Compound, Symmetry, Theory, Calculated bandgap energy [eV]
CsGeSbBr6, "P312, trigonal", r²SCAN+D3(BJ), 3.00